Simulation summary

[DD-PBE0 on HSE06 geometries] β-gallium oxide [C2/m, No. 12], point defect Ag_Ga, charge 0, spin 1, on the Ga site with 6 O at a mean 2.00 Å, about Cs symmetry, nucleus: Ga with 4 O at 1.83 to 1.86 Å, 3.36 Å from the atom with the most spin, mean of 2 alike (remark: the isotropic part lacks core polarization): Fermi contact term for ⁶⁹Ga = -10.6 MHz, axial hyperfine coupling constant b of ⁶⁹Ga (with A∥ = a + 2b) = 1.04 MHz
[PBEsol on HSE06 geometries] gallium nitride (GaN), Mn_Ga-Si_Ga complex, charge +1, spin 2, about Cs symmetry, nucleus: Ga with 4 N at 1.94 to 1.98 Å, 3.19 Å from the atom with the most spin (remark: the isotropic part lacks core polarization): Fermi contact term for ⁶⁹Ga = 14.6 MHz, axial hyperfine coupling constant b of ⁶⁹Ga (with A∥ = a + 2b) = 0.78 MHz